Computed values

AuIn4 (Ccce), (110) surface, 8.5 Å film by r2SCAN meta-GGA (remark: doubtful) => near-Fermi-level density of states (DOS, window half-width ≈ 0.2 eV) 0.350 states/eV per atom
TiMoTe<sub>4</sub> (titanium molybdenum telluride) (P-6m2) by rev-vdW-DF2 => a 3.623 Å, unit-cell edge length c 13.77 Å